Computed values

compound & symmetry & system & functional & remark & magnetization M [μB/atom] \\
\hline
Co$_{5}$Ir$_{2}$Pt$_{3}$ & P3m1 & - & vdW-DF-cx & - & 0.89 \\
FeCr$_{5}$ & Cmmm & - & PBEsol & doubtful: two programs disagree under PBEsol & 0.30 \\
NpNi2Ge2 & P4/mmm & +1.5% uniaxial strain along [001] & HSE06 & - & 0.04 \\
VHf$_{2}$S$_{6}$ & R$\bar{3}$ & 3 GPa & rev-vdW-DF2 & - & 0.11 \\
LiGdS$_{2}$ & R$\bar{3}$m & constrained to the GdInS$_{2}$ lattice & MS1 & - & 1.75 \\
CuCoSb2O7 & C2 & at 8 GPa & PBEsol & - & 0.18 \\
GaNiPtRh & F$\bar{4}$3m & (110) biaxial strain, ε = +1.5% & PBEsol & - & 0.23 \\
GaFeMoC & P$\bar{3}$m1 & - & HISS & - & 0.66 \\
MnTiF6 & Fm-3m & -0.5% biaxial strain in the (111) plane & PBEsol+SOC & - & 0.62 \\
NbGdO$_{4}$ & C2/c & -1% [010] uniaxial strain & HSE06 & - & 1.17 \\
Rh$_{5}$IrCe$_{2}$B$_{2}$ & I4/mmm & - & PBEsol & - & 0.01 \\
C$_{14}$H$_{20}$CuF$_{12}$N$_{2}$O$_{2}$ & P2/c & - & PBEsol+D3 & - & 0.02 \\
Pt$_{2}$NiCo$_{2}$ & R3m & - & MN15-L & - & 1.20 \\
NbCoNiAl & F-43m & -0.5% biaxial strain in the (001) plane & PBEsol+SOC & - & 0.18 \\
Ru$_{3}$MnSc$_{2}$ & P$\bar{3}$m1 & - & mBEEF & - & 0.49 \\
MnFe2Si3 & Cmmm & - & r2SCAN+rVV10 & - & 0.81 \\
Ni$_{2}$LaS$_{4}$ & I4$_{1}$/a & FM state & optB88-vdW & - & 0.13 \\
Ni$_{2}$Pt$_{3}$Co$_{2}$ & I4mm & - & HISS & - & 0.98 \\
PbFeCu & P4/nmm & - & rVV10 & - & 0.79 \\
CoFeTiGe & F$\bar{4}$3m & - & r2SCAN & - & 0.25 \\
Fe3IrN & Pm-3m & - & r2SCAN+SOC & - & 1.81 \\
FeCu$_{3}$S$_{4}$ & I$\bar{4}$2m & - & PBEsol & - & 0.33 \\
Na3Mn2BiO6 & C2/m & - & r2SCAN-L & - & 0.00 \\
Ga$_{4}$Pd$_{3}$CoSr$_{2}$ & P$\bar{4}$m2 & - & LDA & - & 0.00 \\
FeIr4Al3 & P4/mmm & - & LDA & - & 0.52 \\
Ni5Al & P4/mmm & - & PBEsol+SOC & - & 0.25 \\
VHf$_{2}$Se$_{3}$Te$_{3}$ & P3m1 & constrained to the Hf$_{2}$TaSe$_{3}$Te$_{3}$ lattice & rev-vdW-DF2 & - & 0.13 \\
CrCu3 & I4/mmm & on the lattice of CrAl3 & PBEsol & - & 0.00 \\
Ni$_{2}$CrS$_{4}$ & P$\bar{1}$ & - & HSE06 & not the ground state & 0.16 \\
GaMnNO & Pca2$_{1}$ & constrained to the ZnGaNO lattice & r2SCAN & - & 1.25 \\
hexagonal Gd$_{2}$O$_{3}$ & - & +1.8% shear deformation between [11$\bar{2}$0] and [1$\bar{1}$00] & HSE06 & - & 2.80 \\
V$_{2}$Y$_{2}$O$_{7}$ & Fd$\bar{3}$m & (111) biaxial strain, ε = +2.25% & HSE06 & - & 0.18 \\